We ran PBEsol on orthorhombic lanthanum copper oxide (-1.5% strain applied along the [010] axis) and found that its DOS within ~0.4 eV of E_F is 0.172 states/eV per atom, its strain energy per atom is 1.883 meV atom⁻¹ and its uniaxial tensile stress (negative in compression) is -2.672 GPa.